crystal  method  shortest C–Ru bond length between adsorbate and surface [angstrom]  shortest O–Ru bond length between adsorbate and surface [angstrom]  d$_{max}$(C-H) within the adsorbate [angstrom]  longest intra-adsorbate C-C bond length [angstrom]  intramolecular C–O bond length of the adsorbed species [angstrom]
CH$_{2}$C(CH$_{2}$)CO_ads on ruthenium (10$\bar{1}$1)  rev-vdW-DF2  2.10  2.10  1.11  1.48  1.37